DFT results

1. Ba2MgAgAl4 (C2/m): optB88-vdW density of electronic states g(E) within roughly 0.2 eV on either side of the Fermi level 0.680 states/eV per atom
2. Y<sub>4</sub>AsSb<sub>3</sub> (Cmmm, orthorhombic): MACE-MPA-0 (machine-learned potential) (remark: without LO-TO splitting) highest optical phonon frequency at Γ 182 1/cm